{"compound": "Mo2TeSe3", "space_group": "P3m1", "method": "AMSET without the carriers' screening of phonons (r2SCAN's bands fitted to HSE06's, with spin-orbit coupling)", "AMSET-predicted Seebeck coefficient α at nh = 10¹⁹ cm⁻³ and T = 300 K [uV/K]": 366, "Fröhlich scattering rate for holes in the pristine material at 300 K [per ps]": 5.2, "relative contribution of polar optical phonons to hole scattering in the pure crystal at 300 K [%]": 38}
{"compound": "Ag2BeGeO4", "space_group": "Pc", "system": "temperature: 300, bands: hse06, carriers: holes, doping: 19", "method": "AMSET without the carriers' screening of phonons (r2SCAN's bands fitted to HSE06's, with spin-orbit coupling)", "AMSET-predicted Seebeck coefficient α at nh = 10¹⁹ cm⁻³ and T = 300 K [uV/K]": 552, "maximum p-type power factor at 300 K from AMSET [μW/(cm K²)]": 2.7, "doping-optimised p-type AMSET power factor along the most favourable axis at 300 K [μW/(cm K²)]": 5.1, "AMSET p-type PF_best/PF_worst at 300 K and the optimal doping for the best axis": 4.2, "figure of merit zT at 300 K and optimal hole doping, using an assumed value of κl": 0.08}
{"compound": "MgHgSe2", "space_group": "I-42d", "system": "temperature: 300, bands: hse06, carriers: holes, doping: 19", "method": "AMSET without the carriers' screening of phonons (r2SCAN's bands fitted to HSE06's, with spin-orbit coupling)", "AMSET-predicted Seebeck coefficient α at nh = 10¹⁹ cm⁻³ and T = 300 K [uV/K]": 346, "maximum p-type power factor at 300 K from AMSET [μW/(cm K²)]": 4.1, "doping-optimised p-type AMSET power factor along the most favourable axis at 300 K [μW/(cm K²)]": 4.3, "AMSET p-type PF_best/PF_worst at 300 K and the optimal doping for the best axis": 1.1, "figure of merit zT at 300 K and optimal hole doping, using an assumed value of κl": 0.11}